According to r2SCAN+rVV10, PtScBa in P4/nmm has a resistivity times mean free path along worst axis of 104 ×10⁻¹⁶ Ω m².